First-principles data

Compound	Space group	Case	Functional	Result
Pb3Zr2TiO9 (lead zirconium titanium oxide)	Cm, monoclinic	p-type carriers	HSE06 with spin–orbit coupling	Seebeck coefficient at 600 K and a carrier concentration of 1e+18 cm⁻³ 600 μV K⁻¹; Seebeck coefficient at 600 K and a carrier concentration of 1e+19 cm⁻³ 402 μV K⁻¹; Seebeck coefficient at 600 K and a carrier concentration of 1e+20 cm⁻³ 211 μV K⁻¹; Seebeck coefficient at 600 K and a carrier concentration of 1e+21 cm⁻³ 83 μV K⁻¹
NiCuSb2	P-3m1	-	DFT (r2SCAN)	rms atomic displacement of nickel per Cartesian direction at 298 K 0.085 Å; rms atomic displacement of copper per Cartesian direction at 298 K 0.103 Å; rms atomic displacement of antimony per Cartesian direction at 298 K 0.082 Å
Ti4GeN3	P63/mmc	-	DFT (r2SCAN)	superconducting gap Δ 0.56 meV; relative width of the superconducting gap distribution 49 %; λ_L 57 nm; coherence length 100 nm; electronic heat capacity coefficient renormalised by electron-phonon coupling 12 mJ/(K² mol of formula units); spin-summed Fermi-level DOS 0.43 per eV per atom
Mg3AsN	P4/mbm, tetragonal	-	r2SCAN with spin–orbit coupling	relaxation-time-normalized electrical conductivity of the undoped crystal at 900 K 3.6e-05 ×10¹⁸ per Ω m s